Formula, Symmetry, System, lab value, Theory, Remark, Result
Al2B2BaO7, "R32, No. 155", -, -, DFT (r2SCAN), signs depend on the cell's orientation, d11 coefficient for second-harmonic generation -1.13 pm/V
SSe2Y2, "Cmcm, No. 63", at a temperature of 600 K, -, DFT (r2SCAN), -, cutoff frequency for 50% of the phonon heat transport in 100 nm grains 88 1/cm; cutoff frequency for 90% of the phonon heat transport in 100 nm grains 225 1/cm
BaMn2O14Si4Sr2, "C2, No. 5", at a temperature of 300 K, -, r2SCAN+U, -, 3rd-order/2nd-order force ratio in percent for thermal displacements with classical statistics 14; percentage share of four-phonon interactions in the scattering of heat-conducting phonons 6; coherences' conductivity κ_C as a percentage of total lattice thermal conductivity 12
CoMn5O12, "C2/m, No. 12", at a temperature of 300 K, -, r2SCAN+U+rVV10, -, 3rd-order/2nd-order force ratio in percent for thermal displacements with classical statistics 12; percentage share of four-phonon interactions in the scattering of heat-conducting phonons 4
Cd3BeS4, P-43m, -, -, DFT (r2SCAN), -, wavenumber of the highest-lying longitudinal polar phonon 492 1/cm
Ga2SrTe4, "I422, No. 97", -, -, r2SCAN+rVV10 and r2SCAN, -, electron–LO-phonon coupling constant α_e 0.525; electron polaron binding energy E_p 10 meV; effective mass of the electron polaron 0.23 m₀; hole Fröhlich coupling constant 0.757; polaronic binding energy of a hole 15 meV; polaronic hole mass 0.36 m₀
LaN3V, "P1, No. 1", -, -, DFT (r2SCAN), -, static dielectric constant ε_0 27.2
O6Te2Ti, "P2_1/c, No. 14", electron carriers, -, r2SCAN + SOC, -, maximum S²σ/τ at 300 K 13 ×10¹⁰ W/(m K² s); maximum S²σ/τ at 600 K 24 ×10¹⁰ W/(m K² s); maximum S²σ/τ at 900 K 26 ×10¹⁰ W/(m K² s)
post-perovskite Al2O3, -, -, "Al2O3 (corundum, R-3c): size of the birefringence = 0.008 (single crystal, visible); Al2O3 (phase not stated): electronic permittivity = 3.13 (square of refractive index); Al2O3 (sapphire, R-3c): refractive index = 1.76 (birefringent)", hybrid DFT (HSE06), -, ion-clamped dielectric constant 3.27; refractive index 1.81; birefringence δ 0.019; optical reflectivity at photon energies below E_g 0.083; clamped-ion polarisability 4.20 Å³ per formula unit
Gd2O7Ti2, "Fd-3m, No. 227", -, -, DFT (r2SCAN), without LO-TO splitting, highest-frequency Γ mode without LO–TO splitting 768 1/cm
LaN4NbSr2, "Pmn2_1, No. 31", -, -, DFT (r2SCAN), -, vibrational frequency with the highest IR intensity 539 1/cm; highest infrared intensity among the vibrational modes 2698 km/mol; sum of IR intensities 9637 km/mol; wavenumber of the highest-lying longitudinal polar phonon 772 1/cm
MgHg4Se5, I-4m2, -, -, r2SCAN+rVV10, -, percent change in lattice parameter a per 1% change in volume 0.32; % change in c per 1% change in cell volume 0.37